At the HSE06 on r2SCAN geometries level, an O atom (bonded to 2 In, 1 Ga and 1 Zn; 3.61 Å from the defect) at interstitial H (charge -1; as a hydroxyl; nearest metals Ga at 2.4 Å, Ga at 2.5 Å, Zn at 2.5 Å, Ga at 2.8 Å and In at 2.8 Å) in InGaZnO4 quenched into the amorphous state at 3 K ps⁻¹ (remark: such values missed their lab check; a learned potential made the glass; the structure isn't a minimum in HSE06; metals trap two of the electrons, and in HSE06 such forms are almost never as stable as charge +1; includes a lasting rearrangement of the glass) shows a quadrupole coupling C_Q of ¹⁷O of -1.80 MHz.